First-principles data

a-InGaZnO4, O atom (bonded to 1 Ga and 2 Zn; 2.90 Å from the defect) at an O vacancy holding one H (charge +1; as H on metal; the missing O was bonded to 1 In and 3 Zn; nearest metals Zn at 1.8 Å, Zn at 2.0 Å, In at 2.2 Å, Zn at 2.6 Å and Ga at 3.3 Å) by r²SCAN (remark: such values missed their lab check; a learned potential made the glass) -> C_Q(¹⁷O) 5.63 MHz, asymmetry parameter of the nuclear quadrupole interaction 0.48
amorphous In-Ga oxide (In:Ga = 3:1), O atom (bonded to 4 In at 2.07 to 2.43 Å), defect-free, quenched sample 3 by r²SCAN (remark: such values missed their lab check; a learned potential made the glass) -> C_Q(¹⁷O) -2.44 MHz, asymmetry parameter of the nuclear quadrupole interaction 0.79
a-In–Ga–Zn–O with cation ratio In:Ga:Zn = 1:2:1, O atom (bonded to 2 Ga and 1 Zn at 1.83 to 2.02 Å), quenched, defect-free, sample ID 2 by HSE06 on r2SCAN geometries (remark: such values missed their lab check; a learned potential made the glass) -> C_Q(¹⁷O) 4.71 MHz
a-In–Ga–Zn–O with cation ratio In:Ga:Zn = 2:2:1, O atom (bonded to 1 In, 2 Ga and 1 Zn at 1.89 to 2.45 Å), quenched, defect-free, sample ID 4 by HSE06 on r2SCAN geometries (remark: such values missed their lab check; a learned potential made the glass) -> C_Q(¹⁷O) 3.71 MHz
a-In–Ga–Zn–O with cation ratio In:Ga:Zn = 1:1:2, O atom (neighbours Zn at 1.88 Å (which has 4 O), Zn at 1.94 Å (4 O), Zn at 2.00 Å (4 O); 1.52 Å from the defect) at an O vacancy holding one H (charge -1; as H on metal; the missing O was bonded to 1 Ga and 2 Zn; nearest metals Zn at 1.6 Å, Zn at 1.9 Å, Ga at 2.0 Å, Zn at 2.9 Å and Ga at 3.3 Å) by HSE06 on r2SCAN geometries (remark: such values missed their lab check; a learned potential made the glass; it may ionize in a larger cell; metals trap two of the electrons, and in HSE06 such forms are almost never as stable as charge +1) -> C_Q(¹⁷O) 5.37 MHz, asymmetry parameter of the nuclear quadrupole interaction 0.43
amorphous In-Zn-O with In:Zn = 1:3, O atom (bonded to 2 In and 2 Zn; 3.22 Å from the defect) at an O vacancy holding one H (charge +1; as H on metal; the missing O was bonded to 1 In and 3 Zn; nearest metals Zn at 1.9 Å, In at 2.1 Å, Zn at 2.3 Å, Zn at 2.8 Å and Zn at 3.2 Å) by r²SCAN (remark: such values missed their lab check; a learned potential made the glass) -> C_Q(¹⁷O) -2.83 MHz, asymmetry parameter of the nuclear quadrupole interaction 0.65
a-In–Ga–Zn–O with cation ratio In:Ga:Zn = 2:1:1, O atom (bonded to 1 In, 1 Ga and 1 Zn; 2.69 Å from the defect) at an O vacancy (charge 0; the missing O was bonded to 1 In and 2 Ga; nearest metals In at 1.5 Å, Ga at 1.7 Å, Ga at 2.8 Å, Zn at 3.2 Å and Zn at 3.3 Å) by LAK on r2SCAN geometries (remark: such values missed their lab check; a learned potential made the glass) -> C_Q(¹⁷O) -2.66 MHz
a-In–Ga–Zn–O with cation ratio In:Ga:Zn = 3:1:2, O atom (bonded to 3 In and 1 Zn at 2.09 to 2.18 Å), quenched, defect-free, sample ID 7 by HSE06 on r2SCAN geometries (remark: such values missed their lab check; a learned potential made the glass; the sign means little, as η is near 1) -> C_Q(¹⁷O) -1.73 MHz